GaAs (110) surface, bare before adsorption, with 5.9 × 10¹⁴ Cl atoms/cm² adsorbed, cell area 1.35 nm²; r2SCAN+rVV10 (remark: a rebuilt layer, which a real surface needn't reach; from a provisional projection); mean ICOHP of the intact Ga–As back bonds before modification, for surface Ga bonded to 1 Cl of the added atoms: -5.17 eV; post-modification mean ICOHP of surviving back bonds to As at surface Ga bonded to 1 added Cl: -5.08 eV